DFT results

PET-MAD-S 1.6 (machine-learned potential) predicts that a neutral Nᵢ center in Sr₂AuIn₇ in P4mm (pure-element reservoirs, 30-atom supercell) has a defect formation energy of 0.5 eV.

LDA predicts that a neutral V_In center (next to 1 Co and 8 In) in CoIn₈ in P31m (In-rich case, periodic cell with 27 atoms) (remark: doubtful: it includes the strain energy of another functional's geometry) has a defect formation energy of 0.8 eV.

rev-vdW-DF2 predicts that a neutral Pd_Mo center (next to 1 Mo and 11 Pd) in Mo₃Pd₁₃ in Amm2 (Mo-rich case, periodic cell with 32 atoms) (remark: doubtful: it includes the strain energy of another functional's geometry) has a defect formation energy of 0.1 eV.

r²SCAN+rVV10+SOC predicts that a neutral V_Pd center (site 4 of 4) in Y₂TaPd₉ in P4/mmm (pure-element reservoirs, 24-atom supercell) (remark: doubtful: it includes the strain energy of another functional's geometry) has a defect formation energy of 2.4 eV.